Formula & Space group & System & Theory & Work function [eV] & experiment \\
\hline
monoclinic Sn3Gd8O8 & #12 & (100) surface, a half-occupied layer of Sn termination above O & r2SCAN meta-GGA & 3.3 & - \\
orthorhombic AlPd2 & #62 & (100) surface, Pd termination above Pd & r2SCAN meta-GGA & 4.1 & - \\
La8Ge3Se5 & R-3m & (0001) surface, ending in half a plane of Se over 4 La & r2SCAN+rVV10 & 4.0 & - \\
Nd2Zn5Sn & Cmcm & (001) surface, ending in NdZnSn over Zn & r2SCAN meta-GGA & 3.7 & - \\
monoclinic Cu3SnP4O16 & #6 & (100) surface, 3 O termination above Cu & r2SCAN meta-GGA & 7.8 & - \\
rhombohedral NbTiC2 & #166 & (10-11) surface, a half-occupied layer of Nb termination above C & r2SCAN meta-GGA & 2.5 & - \\
trigonal Al2Cr3TiC2 & #156 & (0001) surface, Ti termination above C & r2SCAN meta-GGA & 4.7 & - \\
C49 TiSi2 & Cmcm & (010) surface, ending in Si over Ti & r2SCAN meta-GGA & 4.2 & TiSi2 (Fddd): work function 4 eV \\
tetragonal Pt2TmSi2 & #139 & (103) surface, Pt termination above Si & r2SCAN meta-GGA & 4.3 & - \\
ZrSnTe & P4/nmm & (100) surface, ending in half a plane of ZrSnTe over ZrSnTe & r2SCAN meta-GGA & 4.5 & - \\
monoclinic IrLaCa3 & #12 & (11-1) surface, Ca termination above Ca and CaLa & r2SCAN meta-GGA & 2.6 & - \\
KMo6S8 & R-3 & (11-20) surface, ending in S over MoS & r2SCAN meta-GGA & 5.3 & - \\
cubic ScGd3O & #221 & (110) surface, GdScO termination above 2 Gd & r2SCAN meta-GGA & 2.8 & - \\
Ba2SmCu3O7 & Pmmm & (001) surface, ending in Ba over O & r2SCAN meta-GGA & 2.0 & - \\
MoAl5 & P321 & (0001) surface, ending in MoAl2 over 3 Al, MoAl2, 3 Al, MoAl2, 3 Al, MoAl2, 3 Al, MoAl2, 3 Al and Al & r2SCAN meta-GGA & 4.2 & - \\
L10 FePt & P4/mmm & (101) surface, ending in FePt over FePt & r2SCAN meta-GGA & 4.7 & - \\
hexagonal Ta4MnS8 & #194 & (0001) surface, Mn termination above 4 S & r2SCAN meta-GGA & 3.2 & - \\
PrCuCd & P-62m & (11-21) surface, ending in half a plane of CuCd over Pr & r2SCAN meta-GGA & 3.5 & - \\
rhombohedral Ir3Co2 & #166 & (01-12) surface, a half-occupied layer of Ir termination above Co, Ir and Ir & r2SCAN meta-GGA & 5.1 & - \\
cubic AuCu4Tb & #216 & (110) surface, 2 Cu termination above TbCu2Au & r2SCAN meta-GGA & 4.3 & - \\
HfRuGe & P-62m & (11-21) surface, ending in RuGe over Hf & r2SCAN meta-GGA & 4.5 & - \\
hexagonal CuYSi & #194 & (0001) surface, a half-occupied layer of Y termination above CuSi & r2SCAN meta-GGA & 2.0 & - \\
Ti4SiN3 & P63/mmc & (10-10) surface, ending in Si (out of Ti2SiN2) over 2 Ti (out of Ti4N2), 2 N (out of Ti2SiN2), Ti2Si (out of Ti2SiN2), Ti2N2 (out of Ti4N2), Ti2N2 (out of Ti2SiN2) and Ti2SiN2 & r2SCAN meta-GGA & 3.2 & - \\
tetragonal Rh2HoGe2 & #139 & (001) surface, Ge termination above 2 Rh & r2SCAN meta-GGA & 4.6 & - \\
orthorhombic ZnTi2B2 & #65 & (110) surface, Zn termination above B & r2SCAN meta-GGA & 4.5 & - \\
monoclinic La4GeAsSe2 & #10 & (100) surface, a half-occupied layer of Se termination above 2 La & r2SCAN+rVV10 & 4.1 & - \\
orthorhombic Sn2ZnBa & #63 & (001) surface, Sn2ZnBa termination above Sn2ZnBa & r2SCAN meta-GGA & 3.5 & - \\
hexagonal GaRhZr & #189 & (10-10) surface, a half-occupied layer of Ga termination above Rh & r2SCAN meta-GGA & 4.3 & - \\
tetragonal SnPt4Ni3 & #139 & (101) surface, Ni termination above Pt and Ni & r2SCAN meta-GGA & 4.8 & - \\
Cr3GeN & P-421m & (100) surface, ending in Cr over CrGeN & r2SCAN meta-GGA & 3.6 & - \\
BaSrZn2Sn2 & P-3m1 & (0001) surface, ending in half a plane of Sr over ZnSn & r2SCAN meta-GGA & 1.6 & - \\
La6Sn3O2 & I4/mmm & (001) surface, ending in La over Sn & r2SCAN meta-GGA & 2.8 & - \\